Computed values

- Pb2HfTiO6 (space group P4/mmm), at 9 GPa: mBJ m_h* (harmonic average over directions) 0.512 m_0
- Ba2SrTi3O9 (space group Cm), +1% biaxial strain in the (001) plane, other dimensions held: PBE+U (remark: doubtful) m_h* (harmonic average over directions) 1.172 m_0, E_strain 3.204 meV per atom, average in-plane stress (tensile positive) 3.560 GPa
- InAl3P2As2 (space group Pmm2): PBE m_h* (harmonic average over directions) 0.244 m_0
- HfSnSi2O8 (space group P2): r2SCAN (remark: doubtful) m_h* (harmonic average over directions) 2.486 m_0
- GeSi5N8 (space group I-4): PW91 (remark: doubtful) m_h* (harmonic average over directions) 1.335 m_0
- Ge3Si3N8 (space group R3): revTPSS (remark: doubtful) m_h* (harmonic average over directions) 1.323 m_0
- SrSnTi2O6 (space group P4/mmm): LDA (remark: doubtful) m_h* (harmonic average over directions) 0.794 m_0
- MgCd2ZnSe4 (space group Cm): PBEsol m_h* (harmonic average over directions) 0.278 m_0